Crystal, Space group, Method, one-dimensional rms displacement of Mg atoms at 0 K [Å], one-dimensional rms displacement of Hf atoms at 0 K [Å], one-dimensional rms displacement of Ir atoms at 0 K [Å], one-dimensional rms displacement of Al atoms at 0 K [Å]
MgHfIrAl, F-43m, r2SCAN meta-GGA, 0.053, 0.028, 0.029, 0.050